* reduced-density amorphous InGaZnO4 (ρ = 5.24 g cm⁻³), In atom (bonded to 4 O at 2.05 to 2.10 Å), quenched, defect-free, sample ID 5: LAK on r2SCAN geometries (remark: such values missed their lab check, which had only other elements; a learned potential made the glass) C_Q(¹¹⁵In) 297 MHz